Simulation summary

Within HSE06+D3, InRhBr$_6$ (#5) is found to have an electron effective mass m* of 1.85 m0.
Within r2SCAN+D3(BJ), a nanosheet of AlAsSiS (#156) (1L nanosheet) is found to have an electron effective mass m* of 0.68 m0.
Bi$_5$SbSe$_3$Te$_6$ (#8) was studied in HSE06+D3(BJ), where its electron effective mass m* equals 0.13 m0.
Within r2SCAN+D4, InSiTe$_3$ (#162) is found to have an electron effective mass m* of 0.29 m0.
Within r2SCAN+D3(BJ), a sheet of AgGaP2S6 (C2) (1 layer) is found to have an electron effective mass m* of 0.49 m0.
Ba$_3$AsPS$_8$ (#156) was studied in PBEsol, where its electron effective mass m* equals 0.36 m0.
Within PBEsol, Ga$_6$Al$_4$As$_3$NP$_6$ (#5) (remark: doubtful) is found to have an electron effective mass m* of 0.35 m0.
Na2Tl3Br5 (C2/m) was studied in HSE03 (remark: doubtful), where its electron effective mass m* equals 0.47 m0.
Within r2SCAN, pseudobrookite-type Sc$_2$TiO$_5$ is found to have an electron effective mass m* of 3.32 m0.
NbRhCuIn (#216) was studied in HISS (remark: doubtful: the gap is so narrow that the bands may be inverted), where its electron effective mass m* equals 0.59 m0.
Within revTPSS, Li$_3$ClI$_2$ (#44) is found to have an electron effective mass m* of 0.40 m0.
A nanosheet of SbBO$_3$ (#2) (2 ML) was studied in rVV10, where its electron effective mass m* equals 1.28 m0.
A nanosheet of NiV$_2$F$_{12}$ (#2) (1L nanosheet) was studied in LDA+U (remark: doubtful), where its electron effective mass m* equals 7.78 m0.
Sn$_3$S$_5$Se (#8) was studied in LDA (remark: doubtful), where its electron effective mass m* equals 0.43 m0.
Within HSE06, MgHg$_2$Te$_3$ (#9) is found to have an electron effective mass m* of 0.08 m0.
Within rev-vdW-DF2, a nanosheet of TeS$_2$ (#5) (2 ML) is found to have an electron effective mass m* of 0.50 m0.